Au5In3 in Cmcm, Sn substituting for In (7-fold site), 1 in 12 by DFT (r2SCAN) (remark: doubtful: it includes the strain energy of another functional's geometry) → substitution energy 0.28 eV
monoclinic Mg2HfGa5 in C2/m, #12, Si(Ga) (next to 8 Ga and 4 Hf), 1 in 20 by DFT (r2SCAN) (remark: doubtful) → substitution energy 0.37 eV